Computed values

r²SCAN+rVV10//rev-vdW-DF2 gives adsorbed MoBr4 on Mo(321) (remark: the same calculation in rev-vdW-DF2 missed its lab check on binding energies) a Gibbs free energy change on adsorption (harmonic) at 200 °C and 10 Pa of -5.46 eV, a Gibbs free energy change on adsorption (harmonic) at 300 °C and 10 Pa of -5.18 eV and a Gibbs free energy change on adsorption (harmonic) at 400 °C and 10 Pa of -4.90 eV.
r²SCAN+rVV10//rev-vdW-DF2 predicts that adsorbed CH3CH2CH2CH3 on Ru(10-15) (remark: the same calculation in rev-vdW-DF2 missed its lab check on binding energies) has a Gibbs free energy change on adsorption (harmonic) at 200 °C and 10 Pa of 0.08 eV, a Gibbs free energy change on adsorption (harmonic) at 300 °C and 10 Pa of 0.32 eV and a Gibbs free energy change on adsorption (harmonic) at 400 °C and 10 Pa of 0.56 eV.
optB88-vdW//rev-vdW-DF2 predicts that Ir(MeCp)(cod) adsorbed on Ir(211) (cod: 1,5-cyclooctadiene) (remark: the same calculation in rev-vdW-DF2 missed its lab check on binding energies) has a Gibbs free energy change on adsorption (harmonic) at 200 °C and 10 Pa of -2.76 eV, a Gibbs free energy change on adsorption (harmonic) at 300 °C and 10 Pa of -2.43 eV and a Gibbs free energy change on adsorption (harmonic) at 400 °C and 10 Pa of -2.11 eV.
optB88-vdW//rev-vdW-DF2 gives CH3CCH(ads) on NiSi2(111) with Si termination (remark: the same calculation in rev-vdW-DF2 missed its lab check on binding energies) a Gibbs free energy change on adsorption (harmonic) at 200 °C and 10 Pa of -0.41 eV, a Gibbs free energy change on adsorption (harmonic) at 300 °C and 10 Pa of -0.14 eV and a Gibbs free energy change on adsorption (harmonic) at 400 °C and 10 Pa of 0.13 eV.